Formula & Case & Method & Isotropic part of the nitrogen-14 hyperfine tensor [MHz] & Nitrogen-14 anisotropic hyperfine parameter (A∥ − a)/2 [MHz] & C$_Q$(¹⁴N) [MHz] & Spin density integrated over the atom's Voronoi cell [electrons] \\
\hline
β-Si$_3$N$_4$ & Ti$_{\mathrm{Si}}$–Al$_{\mathrm{Si}}$ center, charge 0, spin 1/2, about C1 symmetry, nucleus: N with 2 Si at 1.77 Å and 1 Al at 1.90 Å, with the most spin & PBEsol on HSE06 geometries & 11.4 & 21.2 & 1.74 & 0.434 \\